Simulation summary

We ran r²SCAN+rVV10 on orthorhombic SnRa₂K₄As₄ (Pna2₁, no. 33) and found that its net spin moment is 0.00 μ_B/atom.